According to r2SCAN, Cr at the Pb position in orthorhombic PbZrO3 (Wyckoff site 4g, coordinated by 4 O atoms, average bond length 2.50 Å) has a minimum Cr–O interatomic distance in charge state 0 of 1.97 Å, a Cr displacement from the ideal lattice site, charge state 0 of 1.21 Å, a minimum Cr–O interatomic distance in charge state -2 of 1.99 Å and a Cr displacement from the ideal lattice site, charge state -2 of 1.43 Å.